First-principles data

Crystal  Symmetry  Case  Theory  Remark  Result  experiment
3R-NbS2  R3m  -  vdW-DF3-opt2  -  heat of formation -1.1 eV atom⁻¹  NbS2 (phase not stated): formation enthalpy = -356 kJ/mol (298.15 K)
zinc tin oxide ZnSn3O7  P-1  -  HSE  -  calculated VBM–CBM gap 2.9 eV  -
β-diniobium nitride  P-31m  -  PBEsol, with faces that a learned potential relaxed and DFT didn't  -  formation energy of a 5 nm nanoparticle from MLIP-relaxed slabs (no DFT relaxation) -0.754 eV atom⁻¹  -
V8Nb7AsO32  P1  -  r2SCAN+U  -  ρ_calc 5.35 g cm⁻³; decomposition energy (negative if stable) 42 meV/atom  -
Ca5Pd24Ag3  Cmm2  (310) surface, another cut  r²SCAN  -  surface energy σ 1.3 J m⁻²  -
TaScCaSrO6  Pc  -  r²SCAN  -  V/N 13 A^3/atom  -
(01-11)-oriented intermetallic TiPd3Cu2 surface  P-3m1  -  r²SCAN  -  WF 4.8 eV  -
copper aluminum tantalum oxide CuAl7Ta16O48  Cmmm  -  r²SCAN  -  net magnetization 0.0 μ_B/atom  -
ordered AlSb0.75As0.25  P-43m  -  r²SCAN  -  r2SCAN high-frequency relative permittivity 9.79  -
intermetallic Fe5Ni4  C2/m  -  r²SCAN  -  highest magnetic moment on any atom 2.99 μB; magnetisation μ_0M 1.93 T; spin polarization ratio at the Fermi energy (absolute value) 61 %; ferromagnetic stabilization energy relative to the lowest competing magnetic order 50 meV per magnetic atom  -
thallium actinium sulfide TlAcS2  R-3m  -  HSE  -  calculated smallest direct gap 2.85 eV; calculated E_gap with SO coupling 2.71 eV  -
CaNi2Rh3  P6/mmm  (11-20) surface, no spin  r²SCAN  -  surface energy σ 1.9 J m⁻²  -
copper magnesium titanium oxide Cu2MgTiO4  P2/c  -  r²SCAN  -  V/N 11 A^3/atom  -
Fe4C13O12S4  P-1  neutral vacancy on the O sublattice (VO), O-rich conditions  r2SCAN+rVV10  -  defect formation enthalpy ΔH_f 5.6 eV  -
intermetallic Zr4Mn3Fe3Co2  R-3m  -  r²SCAN  -  V/N 15 A^3/atom  -
Cs2Ge2SiO7  Cc  -  r2SCAN+rVV10  -  V/N 17 A^3/atom  -
In3Cd3As2PSe3  Cm  carriers: electrons  HSE  -  HSE06 minimum same-k energy spacing from the lowest conduction band to the next near the conduction band minimum (up to 5 eV) 1.42 eV  -
ordered CaMg2As0.5P1.5  P-3m1  -  r2SCAN+rVV10  -  ρ_calc 2.63 g cm⁻³; decomposition energy (negative if stable) 3 meV/atom; atomisation energy per atom 3.68 eV atom⁻¹  -
Zr2GeSeS4  P3m1  -  HSE  -  calculated VBM–CBM gap 1.0 eV  -
(001)-oriented ordered Hf0.5ZrTi0.5Si3Se surface  P4mm  -  r²SCAN  on the Si side of (001), next to Hf and Si  energy barrier for dissociating gaseous H2 on the surface (r²SCAN) 0.64 eV; E_TS for H2 dissociation in r2SCAN 0.64 eV  -
Sc2FeRu2Al  Cmcm  -  r²SCAN  -  ρ_calc 6.50 g cm⁻³; decomposition energy (negative if stable) 41 meV/atom; atomisation energy per atom 5.32 eV atom⁻¹; density of states at the Fermi energy 0.68 per eV per atom  -
(20-21)-oriented intermetallic TaCo3 surface  P63/mmc  -  r²SCAN  -  WF 4.6 eV  -
K9Sb3H5F  P4mm  -  HSE  -  calculated E_gap with SO coupling 1.78 eV  -
K2MgGe  Cmcm  -  r²SCAN  -  heat of formation -0.2 eV atom⁻¹  -